Relaxed structures from a DFT study of AlH(CH3) adsorbed on Al-terminated Al3Ta(110) precovered with 5.7 I per nm²

They can include metastable forms and reference structures, such as a clean host or a free molecule. Learned potentials proposed many of the starting structures, and made any amorphous part.

A slab (Al67CH4I8Ta18), relaxed in rev-vdW-DF2 with the first 48 atoms held:
98
Lattice="10.8783 0 0 -2.7196 12.8247 0 0 0 27.5" pbc="T T F"
Al 1.36 2.138 6
Al 4.079 2.138 6
Al 6.799 2.138 6
Al 9.518 2.138 6
Al -1.36 6.412 6
Al 1.36 6.412 6
Al 4.079 6.412 6
Al 6.799 6.412 6
Al -1.36 10.687 6
Al 1.36 10.687 6
Al 4.079 10.687 6
Al 6.799 10.687 6
Al 0 0 7.36
Ta 2.72 0 7.36
Al 5.439 0 7.36
Ta 8.159 0 7.36
Ta 0 4.275 7.36
Al 2.72 4.275 7.36
Ta 5.439 4.275 7.36
Al 8.159 4.275 7.36
Al 0 8.55 7.36
Ta 2.72 8.55 7.36
Al 5.439 8.55 7.36
Ta 8.159 8.55 7.36
Al 1.36 2.138 8.72
Al 4.079 2.138 8.72
Al 6.799 2.138 8.72
Al 9.518 2.138 8.72
Al -1.36 6.412 8.72
Al 1.36 6.412 8.72
Al 4.079 6.412 8.72
Al 6.799 6.412 8.72
Al -1.36 10.687 8.72
Al 1.36 10.687 8.72
Al 4.079 10.687 8.72
Al 6.799 10.687 8.72
Ta 0 0 10.079
Al 2.72 0 10.079
Ta 5.439 0 10.079
Al 8.159 0 10.079
Al 0 4.275 10.079
Ta 2.72 4.275 10.079
Al 5.439 4.275 10.079
Ta 8.159 4.275 10.079
Ta 0 8.55 10.079
Al 2.72 8.55 10.079
Ta 5.439 8.55 10.079
Al 8.159 8.55 10.079
Al 1.364 2.139 11.412
Al 6.809 2.132 11.428
Al 4.069 2.154 11.413
Al 1.356 6.426 11.412
Al 4.079 6.418 11.423
Al 6.808 6.405 11.421
Al 9.516 6.413 11.401
Al -1.367 10.694 11.442
Al 1.374 10.694 11.414
Al 4.084 10.681 11.443
Al 6.79 10.678 11.421
Al 9.524 2.123 11.459
Ta 0.002 4.263 12.742
Ta 8.164 8.547 12.714
Ta 2.719 8.56 12.735
Ta 0.004 12.818 12.697
Ta 5.441 12.788 12.73
Al 2.691 4.307 12.942
Ta 5.43 4.285 12.927
Al -0.002 8.598 12.974
Al 5.441 8.591 12.964
Al 2.734 12.755 12.954
Al 8.167 12.78 13.019
Al 8.177 4.236 13.086
Al 4.096 1.965 14.091
Al 6.863 1.996 14.138
Al 1.337 2.109 14.128
Al -1.323 6.447 14.064
Al 1.371 6.447 14.103
Al 4.037 6.551 14.129
Al 6.897 6.555 14.109
Al 1.336 10.698 14.139
Al 9.525 2.079 14.215
Al -1.357 10.667 14.235
Al 6.826 10.674 14.154
Al 4.088 10.675 14.263
H 4.656 3.833 14.547
Al 5.884 4.745 15.671
H 7.33 7.171 16.348
I 2.832 2.208 16.445
H 8.264 5.639 16.442
C 7.253 6.07 16.432
I 0.081 6.703 16.488
I 5.871 9.872 16.509
I 2.449 11.434 16.47
I 10.078 1.329 16.665
I -1.266 10.617 16.823
I 3.86 6.02 16.881
I 6.584 2.591 16.962
H 6.837 5.94 17.45

A slab (Al67CH4I8Ta18), relaxed in rev-vdW-DF2 with the first 48 atoms held:
98
Lattice="10.8783 0 0 -2.7196 12.8247 0 0 0 27.5" pbc="T T F"
Al 1.36 2.138 6
Al 4.079 2.138 6
Al 6.799 2.138 6
Al 9.518 2.138 6
Al -1.36 6.412 6
Al 1.36 6.412 6
Al 4.079 6.412 6
Al 6.799 6.412 6
Al -1.36 10.687 6
Al 1.36 10.687 6
Al 4.079 10.687 6
Al 6.799 10.687 6
Al 0 0 7.36
Ta 2.72 0 7.36
Al 5.439 0 7.36
Ta 8.159 0 7.36
Ta 0 4.275 7.36
Al 2.72 4.275 7.36
Ta 5.439 4.275 7.36
Al 8.159 4.275 7.36
Al 0 8.55 7.36
Ta 2.72 8.55 7.36
Al 5.439 8.55 7.36
Ta 8.159 8.55 7.36
Al 1.36 2.138 8.72
Al 4.079 2.138 8.72
Al 6.799 2.138 8.72
Al 9.518 2.138 8.72
Al -1.36 6.412 8.72
Al 1.36 6.412 8.72
Al 4.079 6.412 8.72
Al 6.799 6.412 8.72
Al -1.36 10.687 8.72
Al 1.36 10.687 8.72
Al 4.079 10.687 8.72
Al 6.799 10.687 8.72
Ta 0 0 10.079
Al 2.72 0 10.079
Ta 5.439 0 10.079
Al 8.159 0 10.079
Al 0 4.275 10.079
Ta 2.72 4.275 10.079
Al 5.439 4.275 10.079
Ta 8.159 4.275 10.079
Ta 0 8.55 10.079
Al 2.72 8.55 10.079
Ta 5.439 8.55 10.079
Al 8.159 8.55 10.079
Al 1.359 2.149 11.442
Al 4.09 2.131 11.422
Al 6.802 2.138 11.444
Al 9.512 2.154 11.416
Al -1.351 6.405 11.415
Al 1.354 6.404 11.385
Al 6.796 6.405 11.43
Al -1.361 10.704 11.4
Al 1.359 10.692 11.415
Al 4.083 10.688 11.428
Al 6.796 10.696 11.408
Al 4.067 6.399 11.466
Ta 2.713 0.014 12.686
Ta 8.167 0.008 12.729
Ta 5.447 4.239 12.728
Ta 8.155 8.577 12.716
Ta 2.705 8.58 12.837
Al 0.004 0.011 12.945
Ta 0 4.255 12.85
Al 5.452 0.018 12.954
Al 2.744 4.215 13.015
Al 8.143 4.264 12.971
Al -0.021 8.628 12.99
Al 5.442 8.524 13.065
Al 1.475 6.486 13.955
Al 4.062 2.1 14.139
Al 9.523 2.067 14.129
Al 6.742 6.362 14.147
Al 9.397 6.537 14.072
Al 4.126 10.731 14.145
Al 6.801 10.706 14.104
Al -1.354 10.769 14.095
Al 1.305 10.87 14.097
Al 1.386 2.032 14.225
Al 4.116 6.322 14.235
Al 6.778 2.117 14.261
Al 2.21 8.921 15.657
H 1.419 10.575 15.731
I 0.11 5.173 15.784
I 4.994 1.237 16.467
I 8.44 2.604 16.507
I 8.232 10.89 16.483
I 7.574 6.677 16.62
I 1.312 1.862 16.827
I 3.798 5.797 16.776
H -0.048 8.333 16.775
I 4.31 10.168 16.857
C 0.996 8.384 17.128
H 1.259 7.438 17.617
H 1.052 9.191 17.876

A slab (Al67CH4I8Ta18), relaxed in rev-vdW-DF2 with the first 48 atoms held:
98
Lattice="10.8783 0 0 -2.7196 12.8247 0 0 0 27.5" pbc="T T F"
Al 1.36 2.138 6
Al 4.079 2.138 6
Al 6.799 2.138 6
Al 9.518 2.138 6
Al -1.36 6.412 6
Al 1.36 6.412 6
Al 4.079 6.412 6
Al 6.799 6.412 6
Al -1.36 10.687 6
Al 1.36 10.687 6
Al 4.079 10.687 6
Al 6.799 10.687 6
Al 0 0 7.36
Ta 2.72 0 7.36
Al 5.439 0 7.36
Ta 8.159 0 7.36
Ta 0 4.275 7.36
Al 2.72 4.275 7.36
Ta 5.439 4.275 7.36
Al 8.159 4.275 7.36
Al 0 8.55 7.36
Ta 2.72 8.55 7.36
Al 5.439 8.55 7.36
Ta 8.159 8.55 7.36
Al 1.36 2.138 8.72
Al 4.079 2.138 8.72
Al 6.799 2.138 8.72
Al 9.518 2.138 8.72
Al -1.36 6.412 8.72
Al 1.36 6.412 8.72
Al 4.079 6.412 8.72
Al 6.799 6.412 8.72
Al -1.36 10.687 8.72
Al 1.36 10.687 8.72
Al 4.079 10.687 8.72
Al 6.799 10.687 8.72
Ta 0 0 10.079
Al 2.72 0 10.079
Ta 5.439 0 10.079
Al 8.159 0 10.079
Al 0 4.275 10.079
Ta 2.72 4.275 10.079
Al 5.439 4.275 10.079
Ta 8.159 4.275 10.079
Ta 0 8.55 10.079
Al 2.72 8.55 10.079
Ta 5.439 8.55 10.079
Al 8.159 8.55 10.079
Al 1.362 2.135 11.412
Al 6.787 2.112 11.411
Al 9.525 2.126 11.407
Al -1.348 6.418 11.404
Al 1.371 6.411 11.432
Al 4.082 6.41 11.419
Al 6.8 6.417 11.402
Al -1.358 10.699 11.413
Al 4.074 10.687 11.425
Al 6.796 10.699 11.409
Al 4.077 2.14 11.461
Al 1.363 10.696 11.47
Ta 2.704 0.016 12.721
Ta 0.009 4.297 12.722
Ta 5.456 4.297 12.713
Ta 2.727 8.536 12.734
Ta 8.167 8.552 12.728
Ta 5.422 12.786 12.905
Al -0.002 0.009 12.96
Al 2.732 4.291 13.044
Al 8.176 4.301 12.956
Al 5.451 8.496 12.994
Al 2.681 12.817 13.007
Al 0.01 8.579 13.065
Al 6.725 2.26 14.035
Al 1.426 2.124 14.098
Al 9.568 2.229 14.099
Al -1.345 6.411 14.095
Al 4.089 6.4 14.122
Al 6.803 6.381 14.098
Al 4.043 10.535 14.123
Al 6.812 10.616 14.112
Al -1.31 10.735 14.102
Al 1.363 6.448 14.158
Al 4.074 2.177 14.254
Al 1.366 10.715 14.264
H 4.303 6.3 15.873
I 7.598 0.615 15.961
I 8.195 10.943 16.447
I 0.128 2.296 16.473
I 8.079 6.084 16.518
I 4.102 2.766 16.809
I 1.206 11.179 16.819
I 4.686 9.479 16.923
I 1.223 6.774 17.006
Al 3.818 7.033 17.284
C 4.482 6.334 18.977
H 5.582 6.343 18.994
H 4.137 5.302 19.132
H 4.122 6.953 19.813

A slab (Al67CH4I8Ta18), relaxed in rev-vdW-DF2 with the first 48 atoms held:
98
Lattice="10.8783 0 0 -2.7196 12.8247 0 0 0 27.5" pbc="T T F"
Al 1.36 2.138 6
Al 4.079 2.138 6
Al 6.799 2.138 6
Al 9.518 2.138 6
Al -1.36 6.412 6
Al 1.36 6.412 6
Al 4.079 6.412 6
Al 6.799 6.412 6
Al -1.36 10.687 6
Al 1.36 10.687 6
Al 4.079 10.687 6
Al 6.799 10.687 6
Al 0 0 7.36
Ta 2.72 0 7.36
Al 5.439 0 7.36
Ta 8.159 0 7.36
Ta 0 4.275 7.36
Al 2.72 4.275 7.36
Ta 5.439 4.275 7.36
Al 8.159 4.275 7.36
Al 0 8.55 7.36
Ta 2.72 8.55 7.36
Al 5.439 8.55 7.36
Ta 8.159 8.55 7.36
Al 1.36 2.138 8.72
Al 4.079 2.138 8.72
Al 6.799 2.138 8.72
Al 9.518 2.138 8.72
Al -1.36 6.412 8.72
Al 1.36 6.412 8.72
Al 4.079 6.412 8.72
Al 6.799 6.412 8.72
Al -1.36 10.687 8.72
Al 1.36 10.687 8.72
Al 4.079 10.687 8.72
Al 6.799 10.687 8.72
Ta 0 0 10.079
Al 2.72 0 10.079
Ta 5.439 0 10.079
Al 8.159 0 10.079
Al 0 4.275 10.079
Ta 2.72 4.275 10.079
Al 5.439 4.275 10.079
Ta 8.159 4.275 10.079
Ta 0 8.55 10.079
Al 2.72 8.55 10.079
Ta 5.439 8.55 10.079
Al 8.159 8.55 10.079
Al 1.351 2.126 11.396
Al 4.079 2.147 11.435
Al 9.517 2.143 11.414
Al 6.804 2.162 11.412
Al 1.369 6.406 11.42
Al 4.079 6.42 11.442
Al 6.785 6.422 11.419
Al 9.516 6.41 11.447
Al -1.366 10.677 11.433
Al 1.37 10.684 11.365
Al 4.08 10.682 11.399
Al 6.801 10.687 11.453
Ta 8.152 0.032 12.722
Ta 0.004 4.272 12.721
Ta 5.439 4.288 12.723
Ta 8.144 8.53 12.714
Ta 2.716 0.011 12.95
Al 2.731 4.294 12.92
Ta 2.72 8.497 12.873
Al 5.458 0.082 12.96
Al 8.165 4.321 12.98
Al -0.035 8.436 12.995
Al 5.451 8.536 12.991
Al 8.127 12.784 13.076
Al 1.264 10.626 13.936
Al 1.304 2.27 14.015
Al 4.167 10.795 14.025
Al 6.8 2.213 14.113
Al 9.507 2.168 14.107
Al 6.831 6.411 14.126
Al -1.444 10.516 14.144
Al 4.124 2.271 14.164
Al 1.313 6.296 14.153
Al 6.806 10.645 14.218
Al 4.118 6.297 14.255
Al 9.502 6.403 14.253
H 0.721 12.419 14.604
Al 2.189 0.371 15.78
I 2.659 9.424 15.906
I 8.122 2.695 16.474
I 2.399 5.423 16.456
I 5.861 6.922 16.534
H 0.779 2.526 16.637
H -0.17 1.002 16.666
I 6.137 11.051 16.734
C 0.836 1.434 16.777
I -1.169 6.8 16.825
I 4.408 1.429 16.874
I -0.868 10.785 16.875
H 1.155 1.28 17.826

A slab (Al67CH4I8Ta18), relaxed in rev-vdW-DF2 with the first 48 atoms held:
98
Lattice="10.8783 0 0 -2.7196 12.8247 0 0 0 27.5" pbc="T T F"
Al 1.36 2.138 6
Al 4.079 2.138 6
Al 6.799 2.138 6
Al 9.518 2.138 6
Al -1.36 6.412 6
Al 1.36 6.412 6
Al 4.079 6.412 6
Al 6.799 6.412 6
Al -1.36 10.687 6
Al 1.36 10.687 6
Al 4.079 10.687 6
Al 6.799 10.687 6
Al 0 0 7.36
Ta 2.72 0 7.36
Al 5.439 0 7.36
Ta 8.159 0 7.36
Ta 0 4.275 7.36
Al 2.72 4.275 7.36
Ta 5.439 4.275 7.36
Al 8.159 4.275 7.36
Al 0 8.55 7.36
Ta 2.72 8.55 7.36
Al 5.439 8.55 7.36
Ta 8.159 8.55 7.36
Al 1.36 2.138 8.72
Al 4.079 2.138 8.72
Al 6.799 2.138 8.72
Al 9.518 2.138 8.72
Al -1.36 6.412 8.72
Al 1.36 6.412 8.72
Al 4.079 6.412 8.72
Al 6.799 6.412 8.72
Al -1.36 10.687 8.72
Al 1.36 10.687 8.72
Al 4.079 10.687 8.72
Al 6.799 10.687 8.72
Ta 0 0 10.079
Al 2.72 0 10.079
Ta 5.439 0 10.079
Al 8.159 0 10.079
Al 0 4.275 10.079
Ta 2.72 4.275 10.079
Al 5.439 4.275 10.079
Ta 8.159 4.275 10.079
Ta 0 8.55 10.079
Al 2.72 8.55 10.079
Ta 5.439 8.55 10.079
Al 8.159 8.55 10.079
Al 1.375 2.149 11.402
Al 6.792 2.123 11.402
Al -1.352 6.419 11.428
Al 1.362 6.422 11.412
Al 4.083 6.415 11.436
Al 6.809 6.409 11.385
Al -1.375 10.703 11.411
Al 1.362 10.684 11.447
Al 4.09 10.671 11.417
Al 6.797 10.686 11.443
Al 4.076 2.143 11.462
Al 9.514 2.133 11.463
Ta 2.717 0.008 12.707
Ta 0.002 4.28 12.726
Ta 2.725 8.54 12.724
Ta 8.16 8.568 12.737
Ta 5.438 12.786 12.713
Al 2.692 4.324 12.942
Ta 5.452 4.263 12.935
Al 5.437 8.604 12.949
Al 0.006 8.581 12.993
Al 2.719 12.735 12.963
Al 8.149 12.817 12.989
Al 8.203 4.223 13.063
Al 6.856 6.526 13.97
Al 6.883 1.975 14.057
Al 1.303 2.13 14.075
Al -1.362 6.426 14.132
Al 1.361 6.453 14.112
Al -1.313 10.691 14.116
Al 4.05 10.656 14.137
Al 4.051 6.536 14.171
Al 1.366 10.676 14.25
Al 4.015 1.91 14.26
Al 9.519 2.078 14.269
Al 6.811 10.71 14.281
H 4.588 3.817 14.524
Al 6.063 4.452 15.679
I 2.283 2.559 16.478
I 0.043 6.755 16.501
I 5.132 10.026 16.487
I -2.217 11.182 16.512
I 5.874 1.783 16.604
H 8.477 4.691 16.648
I 1.488 10.911 16.838
I 9.569 1.885 16.867
C 7.484 5.093 16.89
I 4.113 6.024 16.862
H 7.537 6.194 16.923
H 7.22 4.748 17.905

A slab (Al67CH4I8Ta18), relaxed in rev-vdW-DF2 with the first 48 atoms held:
98
Lattice="10.8783 0 0 -2.7196 12.8247 0 0 0 27.5" pbc="T T F"
Al 1.36 2.138 6
Al 4.079 2.138 6
Al 6.799 2.138 6
Al 9.518 2.138 6
Al -1.36 6.412 6
Al 1.36 6.412 6
Al 4.079 6.412 6
Al 6.799 6.412 6
Al -1.36 10.687 6
Al 1.36 10.687 6
Al 4.079 10.687 6
Al 6.799 10.687 6
Al 0 0 7.36
Ta 2.72 0 7.36
Al 5.439 0 7.36
Ta 8.159 0 7.36
Ta 0 4.275 7.36
Al 2.72 4.275 7.36
Ta 5.439 4.275 7.36
Al 8.159 4.275 7.36
Al 0 8.55 7.36
Ta 2.72 8.55 7.36
Al 5.439 8.55 7.36
Ta 8.159 8.55 7.36
Al 1.36 2.138 8.72
Al 4.079 2.138 8.72
Al 6.799 2.138 8.72
Al 9.518 2.138 8.72
Al -1.36 6.412 8.72
Al 1.36 6.412 8.72
Al 4.079 6.412 8.72
Al 6.799 6.412 8.72
Al -1.36 10.687 8.72
Al 1.36 10.687 8.72
Al 4.079 10.687 8.72
Al 6.799 10.687 8.72
Ta 0 0 10.079
Al 2.72 0 10.079
Ta 5.439 0 10.079
Al 8.159 0 10.079
Al 0 4.275 10.079
Ta 2.72 4.275 10.079
Al 5.439 4.275 10.079
Ta 8.159 4.275 10.079
Ta 0 8.55 10.079
Al 2.72 8.55 10.079
Ta 5.439 8.55 10.079
Al 8.159 8.55 10.079
Al 1.355 2.135 11.416
Al 6.804 2.129 11.414
Al 9.52 2.133 11.441
Al -1.352 6.405 11.444
Al 1.359 6.401 11.407
Al 4.071 6.391 11.423
Al 6.796 6.409 11.387
Al -1.357 10.703 11.445
Al 1.367 10.702 11.441
Al 4.081 10.692 11.408
Al 6.795 10.7 11.366
Al 4.084 2.132 11.45
Ta 2.717 0.02 12.713
Ta 0.007 4.274 12.717
Ta 5.443 4.258 12.727
Ta 2.721 8.519 12.715
Ta 8.16 0.041 12.873
Al 8.151 4.229 12.892
Ta 8.16 8.518 12.917
Al 5.414 0.024 13.023
Al 0.017 0.073 12.961
Al 2.733 4.24 12.994
Al 5.408 8.514 12.98
Al 0.055 8.642 12.975
Al 6.87 10.674 13.942
Al 6.755 6.29 13.995
Al 1.401 2.152 14.124
Al 6.743 2.205 14.131
Al 1.368 6.39 14.092
Al 4.095 6.369 14.143
Al 3.968 10.59 14.051
Al 9.544 6.134 14.227
H -1.388 8.082 14.161
Al 1.321 10.748 14.196
Al -1.309 10.854 14.172
Al 4.066 2.116 14.252
Al 9.557 2.267 14.259
Al 7.755 8.496 15.73
I 5.533 11.991 15.883
I 0.417 1.736 16.547
I 7.758 3.006 16.451
I 2.731 5.995 16.494
H 5.267 8.653 16.537
I 2.091 10.381 16.686
I 4.204 1.782 16.823
I -1.388 6.617 16.88
C 6.198 8.202 16.916
I -1.756 10.602 16.866
H 6.013 7.126 17.068
H 6.411 8.641 17.905

A slab (Al66I8Ta18), relaxed in rev-vdW-DF2 with the first 48 atoms held:
92
Lattice="10.8783 0 0 -2.7196 12.8247 0 0 0 27.5" pbc="T T F"
Al 1.36 2.138 6
Al 4.079 2.138 6
Al 6.799 2.138 6
Al 9.518 2.138 6
Al -1.36 6.412 6
Al 1.36 6.412 6
Al 4.079 6.412 6
Al 6.799 6.412 6
Al -1.36 10.687 6
Al 1.36 10.687 6
Al 4.079 10.687 6
Al 6.799 10.687 6
Al 0 0 7.36
Ta 2.72 0 7.36
Al 5.439 0 7.36
Ta 8.159 0 7.36
Ta 0 4.275 7.36
Al 2.72 4.275 7.36
Ta 5.439 4.275 7.36
Al 8.159 4.275 7.36
Al 0 8.55 7.36
Ta 2.72 8.55 7.36
Al 5.439 8.55 7.36
Ta 8.159 8.55 7.36
Al 1.36 2.138 8.72
Al 4.079 2.138 8.72
Al 6.799 2.138 8.72
Al 9.518 2.138 8.72
Al -1.36 6.412 8.72
Al 1.36 6.412 8.72
Al 4.079 6.412 8.72
Al 6.799 6.412 8.72
Al -1.36 10.687 8.72
Al 1.36 10.687 8.72
Al 4.079 10.687 8.72
Al 6.799 10.687 8.72
Ta 0 0 10.079
Al 2.72 0 10.079
Ta 5.439 0 10.079
Al 8.159 0 10.079
Al 0 4.275 10.079
Ta 2.72 4.275 10.079
Al 5.439 4.275 10.079
Ta 8.159 4.275 10.079
Ta 0 8.55 10.079
Al 2.72 8.55 10.079
Ta 5.439 8.55 10.079
Al 8.159 8.55 10.079
Al 1.358 2.134 11.397
Al 6.812 2.148 11.429
Al 9.518 2.142 11.43
Al -1.349 6.421 11.445
Al 1.367 6.409 11.423
Al 4.073 6.405 11.447
Al 6.788 6.415 11.43
Al 1.352 10.673 11.406
Al 4.08 10.688 11.377
Al 6.801 10.695 11.398
Al 4.093 2.139 11.454
Al -1.366 10.687 11.469
Ta 2.715 0.018 12.722
Ta 0.017 4.279 12.716
Ta 5.453 4.276 12.731
Ta 8.145 8.535 12.707
Ta 8.161 0.042 12.868
Al 2.736 4.242 12.938
Ta 2.701 8.492 12.884
Al 5.426 0.071 12.992
Al 8.18 4.322 12.97
Al -0.039 8.535 13.017
Al 5.435 8.487 12.958
Al -2.702 12.815 13.014
Al 1.368 2.15 14.024
Al 6.901 10.562 14.004
Al 4.043 10.672 13.979
Al 1.248 10.8 14.022
Al 4.062 2.164 14.234
Al 9.583 2.229 14.151
Al 6.785 2.26 14.178
Al 1.314 6.302 14.156
Al 6.827 6.399 14.15
Al 9.512 6.418 14.226
Al 4.125 6.284 14.26
Al -1.37 10.702 14.274
I 5.537 11.882 15.941
I 2.448 9.351 15.959
I 2.552 5.426 16.419
I 8.307 2.847 16.482
I 5.96 7.2 16.527
I 4.481 1.523 16.733
I -1.01 6.873 16.756
I -1.453 11.118 16.836
